Computed values

Task: estimate the HSE result for a Hf vacancy defect in monoclinic HfO$_{2}$ (net spin 0 μB at charge 0 and 1 μB at charge -1) (remark: a lower electronic state was found; such values missed their lab check).
Answer: relaxation energy in charge state 0, from the equilibrium geometry of charge state -1 2.39 eV and relaxation energy in charge state -1, from the equilibrium geometry of charge state 0 3.93 eV